rhombohedral Au6NiBa2Ge in R-3m, #166 | r²SCAN | optical absorption per unit volume of a small spherical particle in water between 400 and 700 nm 20 μm²/μm³ | optical absorption per unit volume of a small spherical particle in water between 700 and 1350 nm 7.5 μm²/μm³
CaRh4Sn6 in I-42m | r²SCAN | optical absorption per unit volume of a small spherical particle in water between 400 and 700 nm 10 μm²/μm³ | optical absorption per unit volume of a small spherical particle in water between 700 and 1350 nm 4.4 μm²/μm³
cubic CdCuPdLu in F-43m, #216 | r²SCAN | optical absorption per unit volume of a small spherical particle in water between 400 and 700 nm 40 μm²/μm³ | optical absorption per unit volume of a small spherical particle in water between 700 and 1350 nm 1.7 μm²/μm³
NbMoIr2 in P4/mmm | r²SCAN | optical absorption per unit volume of a small spherical particle in water between 400 and 700 nm 8.3 μm²/μm³ | optical absorption per unit volume of a small spherical particle in water between 700 and 1350 nm 5.0 μm²/μm³
monoclinic NiScP in P21/m, #11 | r²SCAN | optical absorption per unit volume of a small spherical particle in water between 400 and 700 nm 12 μm²/μm³ | optical absorption per unit volume of a small spherical particle in water between 700 and 1350 nm 3.7 μm²/μm³
Sc5ZrGa6 in Cmmm | r²SCAN | optical absorption per unit volume of a small spherical particle in water between 400 and 700 nm 13 μm²/μm³ | optical absorption per unit volume of a small spherical particle in water between 700 and 1350 nm 3.8 μm²/μm³
hexagonal Zn3Au2Ca in P6/mmm, #191 | r²SCAN | optical absorption per unit volume of a small spherical particle in water between 400 and 700 nm 28 μm²/μm³ | optical absorption per unit volume of a small spherical particle in water between 700 and 1350 nm 2.7 μm²/μm³
tetragonal GaAg2BaTe4 in I-42m, #121 | r²SCAN+rVV10 | optical absorption per unit volume of a small spherical particle in water between 400 and 700 nm 7.4 μm²/μm³ | optical absorption per unit volume of a small spherical particle in water between 700 and 1350 nm 4.8 μm²/μm³
tetragonal Ga3Ir4Fe in P4/mmm, #123 | r²SCAN | optical absorption per unit volume of a small spherical particle in water between 400 and 700 nm 11 μm²/μm³ | optical absorption per unit volume of a small spherical particle in water between 700 and 1350 nm 4.9 μm²/μm³
Ca3Tl5 in Cmcm | r²SCAN | optical absorption per unit volume of a small spherical particle in water between 400 and 700 nm 21 μm²/μm³ | optical absorption per unit volume of a small spherical particle in water between 700 and 1350 nm 2.9 μm²/μm³
monoclinic MoZr5N6 in C2/m, #12 | r²SCAN | optical absorption per unit volume of a small spherical particle in water between 400 and 700 nm 30 μm²/μm³ | optical absorption per unit volume of a small spherical particle in water between 700 and 1350 nm 2.9 μm²/μm³
tetragonal AlNi3Ca2P4 in P-4m2, #115 | r²SCAN | optical absorption per unit volume of a small spherical particle in water between 400 and 700 nm 13 μm²/μm³ | optical absorption per unit volume of a small spherical particle in water between 700 and 1350 nm 10 μm²/μm³